Simulation summary

LDA run on ordered Si₀.₅Sn₀.₅ (P-3m1, trigonal) finished: density of states N(E) averaged over approximately E_F ± 0.2 eV = 0.279 states/eV per atom
PET-OMAD-S (machine-learned potential) run on D023 HfAl₃ (I4/mmm, tetragonal), at 10 gigapascals finished: volume per atom = 15.4 Å3/atom
PBEsol run on MgCo₃O₄ (P2/m, monoclinic), -2.4% uniaxial deformation along [010] finished: density of states N(E) averaged over approximately E_F ± 0.4 eV = 0.689 states/eV per atom, largest on-site spin moment = 2.344 μB, ΔE vs. the undeformed cell = 3.278 meV per atom, uniaxial stress (tension positive) = -5.202 GPa
PBE run on NiBr₂, two-dimensional crystal, +2% in-plane uniaxial strain perpendicular to the shortest lattice vector finished: largest on-site spin moment = 1.417 μB, ΔE vs. the undeformed cell = 1.779 meV per atom, σ_2D (uniaxial, tensile positive) = 0.844 N/m